- PoCO3 (R3m): HSE06 with spin-orbit coupling HSE06 spin-splitting energy ΔE at the CBM 172 meV, energy gap Eg from the HSE06 hybrid functional with spin–orbit interaction 2.33 eV, spin splitting at the top of the valence band with the HSE06 hybrid functional 0.000 meV, linear spin-splitting coefficient at the valence band maximum (HSE06) 0.01 eV Å, direct–fundamental bandgap difference ΔEg in HSE06 with SOC 0.86 eV, HSE06 VBM valley splitting 0.000 meV
- Pb3GeTe3S (R3m), temperature: 300: derived from AMSET without the carriers' screening of phonons (r2SCAN's bands fitted to HSE06's, with spin-orbit coupling), and from the phonons' Boltzmann equation (r2SCAN+rVV10) peak p-type ZT at 300 K with the calculated lattice thermal conductivity 0.19
- GeSe (Cmc21): r2SCAN+D4 magnetic moment per atom 0.0 μB/atom
- Sr4Dy2NiAl2O11 (Immm): HSE (remark: 4f levels left out) computed smallest direct gap 4.08 eV
- Cu3TiTa3O11 (Cc), temperature: 300: Boltzmann equation in r2SCAN+U mean phonon thermal conductivity κph at 300 K calculated using r2SCAN with a Hubbard U correction 1.51 W/(m·K), lattice thermal conductivity along the least conductive direction at 300 K (BTE, r2SCAN+U) 1.24 W/(m·K), ratio of maximum to minimum directional lattice thermal conductivity at 300 K from the Boltzmann transport equation with r2SCAN+U 1.48, r2SCAN+U average phonon linewidth-to-frequency ratio at 300 K 5.5 %, proportion of κ_lat due to intermode phonon tunnelling at 300 K (Boltzmann transport, r²SCAN+U) 49.57 %
- ZnAs2 (P41212), temperature: 300: derived from AMSET without the carriers' screening of phonons (r2SCAN's bands fitted to HSE06's, with spin-orbit coupling), and from the phonons' Boltzmann equation (r2SCAN+rVV10) peak n-type ZT at 600 K with the lattice thermal conductivity scaled from 300 K 0.59
- LiRu7Rh4 (P-6m2), no spin: r²SCAN density ρ 11.47 g/cm3, atomization energy per atom 5.63 eV atom⁻¹, electronic density of states at the Fermi level N(EF) 0.834 per eV per atom
- YAu (Cmcm): r2SCAN, from the Fermi surface directionally averaged Drude plasma energy 3.79 eV
- W12Si23Bi4As (I4/mmm): r2SCAN, with independent particles film extinction coefficient at 365 nm 2.31, real part of the film's complex refractive index at 365 nm 3.74
- Cu8ZnCoTa6O24 (R3): r2SCAN+U compression modulus 185 GPa
- CaZnTaN3 (Cc): r²SCAN density ρ 6.30 g/cm3, energy relative to competing phases 12 meV per atom, atomization energy per atom 5.39 eV atom⁻¹
- HfTaN2 (P63/mmc): G0W0@r2SCAN excited-electron lifetime at 2 eV from one-shot GW 7.0 fs, G0W0 electron inelastic mean free path at 2 eV 3.6 nm, G0W0 electron inelastic mean free path at 5 eV 0.5 nm, G0W0 quasiparticle lifetime of holes 2 eV below the Fermi level 11.7 fs, G0W0 hole inelastic mean free path at 2 eV 5.5 nm
- K3BaTa4O12 (Im-3m): r²SCAN density ρ 7.49 g/cm3, energy relative to competing phases 0 meV per atom, atomization energy per atom 6.53 eV atom⁻¹, electronic density of states at the Fermi level N(EF) 0.15 per eV per atom
- Li2In2AlGe2As (Cmc21): HSE computed smallest direct gap 0.80 eV
- LaScO3 (R3c): r²SCAN static k value 54 [lab value: LaScO3 (Pnma): static permittivity = 30 (298 K)]
- Ba3ReN3 (P63/m): r²SCAN E_form -0.8 eV atom⁻¹